{"compound": "N occupying the oxygen site in a-In2O3", "system": "charge -1, as a nitride ion, with N bonded to In at 2.03 Å, In at 2.05 Å, In at 2.13 Å, In at 2.15 Å", "method": "r2SCAN meta-GGA", "remark": "a learned potential made the glass", "highest harmonic wavenumber of the defect's atoms, with the host held [cm-1]": 766, "Bader charge of that N [e]": -1.55}
{"compound": "N on O's site in amorphous Ga-Zn oxide (Ga:Zn = 5:1)", "system": "charge -1, as a nitride ion, with N bonded to Ga at 1.86 Å, Ga at 1.89 Å, Ga at 1.91 Å, Zn at 2.17 Å", "method": "r2SCAN meta-GGA", "remark": "a learned potential made the glass", "highest harmonic wavenumber of the defect's atoms, with the host held [cm-1]": 740, "Bader charge of that N [e]": -1.55}
{"compound": "N occupying the oxygen site in a-InGaZnO4", "system": "charge -1, as a nitride ion, with N bonded to Ga at 1.88 Å, Ga at 1.90 Å, Zn at 1.96 Å, In at 2.22 Å", "method": "r2SCAN meta-GGA", "remark": "a learned potential made the glass", "highest harmonic wavenumber of the defect's atoms, with the host held [cm-1]": 782, "Bader charge of that N [e]": -1.58}
{"compound": "interstitial oxygen in amorphous indium gallium oxide (In:Ga = 2:1)", "system": "charge -2, as an oxide ion, with O bonded to Ga at 1.88 Å, Ga at 1.95 Å, In at 2.24 Å", "method": "r2SCAN meta-GGA", "remark": "a learned potential made the glass", "highest harmonic wavenumber of the defect's atoms, with the host held [cm-1]": 591, "Bader charge of that O [e]": -1.33}
{"compound": "N_O in amorphous In-Ga oxide (In:Ga = 3:1)", "system": "-1 charge state, nitride N coordinated by one Ga (1.91 Å) and three In (2.14, 2.17, 2.21 Å)", "method": "r2SCAN meta-GGA", "remark": "a learned potential made the glass", "highest harmonic wavenumber of the defect's atoms, with the host held [cm-1]": 634, "Bader charge of that N [e]": -1.52}
{"compound": "Cl_O in amorphous In-Ga-Zn-O (In:Ga:Zn = 4:2:3)", "system": "charge +1, as a chloride ion, with Cl bonded to Ga at 2.28 Å, Zn at 2.48 Å, Zn at 2.65 Å, In at 2.75 Å", "method": "r2SCAN meta-GGA", "remark": "a learned potential made the glass", "highest harmonic wavenumber of the defect's atoms, with the host held [cm-1]": 274, "Bader charge of that Cl [e]": -0.62}
{"compound": "N on O's site in amorphous In-Zn oxide (In:Zn = 2:1)", "system": "charge -1, as a nitride ion, with N bonded to In at 2.10 Å, In at 2.12 Å, In at 2.13 Å, In at 2.16 Å", "method": "r2SCAN meta-GGA", "remark": "a learned potential made the glass; in a larger cell the conduction band may take its electrons", "highest harmonic wavenumber of the defect's atoms, with the host held [cm-1]": 672, "Bader charge of that N [e]": -1.51}
{"compound": "interstitial oxygen in amorphous gallium zinc oxide (Ga:Zn = 1:2)", "system": "charge -2, as an oxide ion, with O bonded to Zn at 1.82 Å, Zn at 1.93 Å, Zn at 1.95 Å", "method": "r2SCAN meta-GGA", "remark": "a learned potential made the glass", "highest harmonic wavenumber of the defect's atoms, with the host held [cm-1]": 623, "Bader charge of that O [e]": -1.24}
{"compound": "interstitial Cl in amorphous In-Zn oxide (In:Zn = 1:2)", "system": "charge -1, as a chloride ion, with Cl bonded to Zn at 2.25 Å, Zn at 2.53 Å, In at 2.59 Å", "method": "r2SCAN meta-GGA", "remark": "a learned potential made the glass", "highest harmonic wavenumber of the defect's atoms, with the host held [cm-1]": 304, "Bader charge of that Cl [e]": -0.67}
{"compound": "F_O in amorphous In-Ga-Zn-O (In:Ga:Zn = 5:1:6)", "system": "charge -1, as a fluoride ion, with two electrons trapped near it, with F bonded to In at 2.21 Å, In at 2.23 Å, In at 2.37 Å", "method": "r2SCAN meta-GGA", "remark": "a learned potential made the glass; in a larger cell the conduction band may take its electrons", "highest harmonic wavenumber of the defect's atoms, with the host held [cm-1]": 362, "Bader charge of that F [e]": -0.82}
{"compound": "a-In-Ga-Zn-O (In:Ga:Zn = 3:2:1) containing an F_i defect", "system": "charge state -1, fluoride ion, F–In bond lengths 2.15 and 2.27 Å", "method": "r2SCAN meta-GGA", "remark": "a learned potential made the glass", "highest harmonic wavenumber of the defect's atoms, with the host held [cm-1]": 380, "Bader charge of that F [e]": -0.80}
{"compound": "interstitial O in amorphous Ga-Zn oxide (Ga:Zn = 1:1)", "system": "charge -2, as an oxide ion, with O bonded to Ga at 1.85 Å, Zn at 1.91 Å, Zn at 1.95 Å", "method": "r2SCAN meta-GGA", "remark": "a learned potential made the glass", "highest harmonic wavenumber of the defect's atoms, with the host held [cm-1]": 575, "Bader charge of that O [e]": -1.29}